Computed values

According to harmonic phonons in HSE06 (as a correction to r2SCAN's), Cu4TiS4 [I-42m] (element: Cu) has a one-dimensional root-mean-square displacement of copper at 0 K (HSE06) of 0.0523 angstrom and a one-dimensional root-mean-square displacement of copper at 298 K (HSE06) of 0.120 angstrom.